compound; system; method; remark; equilibrium defect charge at E_F − E_V = 0, referenced to the 4H-SiC valence band [e]; stable charge q for a Fermi energy at the 4H-SiC conduction-band edge [e]
normal C-C bond near the interface between SiO2 and the polar faces of 4H-SiC (model 4); 1.1 Å into the 4H-SiC from interface 1, the Si face, (0001), of 4H-SiC against SiO2, at a site bonded to 1 C + 3 Si; hybrid DFT (HSE06); "one site in one model; shallow levels aren't counted; the defect moves or rebonds away from this site"; 2; 0.00